PBEsol run on tetragonal Pd2FeAu [P4/mmm] finished: incompressibility = 189 GPa
HSE06 run on hexagonal Zr3Ti3Al2Si [P-62m] finished: near-Fermi-level density of states (DOS, window half-width ≈ 0.2 eV) = 0.696 states/eV per atom
r2SCAN+D3(BJ) run on monoclinic Ti3Se2S4 [C2/m] finished: frequency of the lowest Γ-point optical mode (negative values denote imaginary frequencies) = 99.56 cm-1
vdW-DF-cx run on rhombohedral Sr2TlInCl6 [R3] finished: formation energy from the elements = -2.12 eV/atom
r2SCAN run on hexagonal RbIn2TlSe4 [P-6m2], under biaxial strain of +1% in the (10-10) plane finished: static dielectric constant ε0 = 19.4
HSE03 run on HfTiMnAu [P4mm], on the lattice of HfTiMnNi finished: computed energy band gap = 0.00 eV
r2SCAN run on orthorhombic MgHg2S3 [Immm] (remark: without LO-TO splitting) finished: highest phonon wavenumber at q = 0 (without LO–TO splitting) = 255 cm-1
TM run on tetragonal LaNbSe4 [I4_1/a] finished: directionally averaged hole effective mass (harmonic mean) = 0.901 mₑ
LDA run on rhombohedral RbLi2SbBr6 [R-3] finished: computed energy band gap = 2.83 eV
r2SCAN run on rhombohedral VPbO2 [R-3m], +3% uniaxial deformation along [1-100], cell otherwise fixed finished: frequency of the lowest Γ-point optical mode (negative values denote imaginary frequencies) = 35.56 cm-1
PET-OMat-S (machine-learned potential) run on ZrTi [P-6m2], 1 + 1 superlattice finished: V/N = 20.5 A^3/atom
rVV10 run on monoclinic Ti3S5Se [Cm], cell parameters taken from Hf3S5Se finished: computed Eg (direct) = 0.328 eV